DFT results

compound, space group, theory, RPA bulk modulus [GPa]
NiZr₂N₂, "I4/mmm, #139", the RPA on the bulk modulus (on r2SCAN's orbitals), 236